Simulation summary

Calculations on a neutral Vac(Ta) center (site 2 of 2) in trigonal HfN4NbTa2 [P3m1] (32-atom cell, from the pure elements) with PET-MAD-S 1.6 (machine-learned potential) yield a ΔEf of 1.58 eV.